First-principles data

tetragonal AlEu3O4F (I4/mcm, no. 140) by PBE+U -> net moment 2.33 μB per atom